DFT results

Compound  Symmetry  System  Theory  Remark  Result
tetragonal Y₆PbSn intermetallic  P4/mmm, tetragonal  -  PBE  -  elastic constant C33 72.30 GPa; elastic constant C44 28.84 GPa
delafossite CoO₂Pd  R-3m, rhombohedral  under uniaxial strain of -1.5% in the [1-100] direction  CHGNet 0.3.0 (machine-learned potential)  -  energy relative to the unstrained cell 0.680 meV/atom; uniaxial stress, positive in tension -1.379 GPa
MgHfSi2O7  C2  +2.4% biaxial strain in the (010) plane, other dimensions held  r²SCAN+D3(BJ)-ATM  doubtful  hole mass (harmonic mean over directions) 2.483 m_e
NiCuAl2  P4/mmm  +4.5% biaxial strain in the (001) plane  PBE  -  strain normal to the (001) plane -5.252 %
rhombohedral Co₃PdMn₃ intermetallic  R3, rhombohedral  -  PBEsol  -  density 9.838 g/cm³; mean distance to the nearest neighbour 2.380 Å; lattice constant a 6.549 Å; lattice constant c 6.108 Å; mean distance from the Mn site to its 12 nearest neighbours 2.475 Å
rock-salt calcium monoselenide  Fm-3m, cubic  -  PW91  -  volume 26.4 Å³ per atom
rhombohedral HgN₂Si  R3m, rhombohedral  -  TPSS  doubtful  density of states within about 0.2 eV of the Fermi level 0.076 states/eV per atom
Ga₃SSeTe  -  2D sheet, +3% in-plane biaxial strain  GLLB-SC  -  calculated band gap 2.14 eV